Simulation summary

Formula	Case	Method	Ge-O distance (bond to the leaving group) [Å]
intermediate in the aqueous cleavage of the Ge-O bond of GeH2(SiH3)-OH (a cluster model of SiGe) by acid hydrolysis with H3O⁺	3 further explicit waters, etchant at 1 mol/L, associative path; at this point: adduct	B3LYP-D4/C-PCM	2.467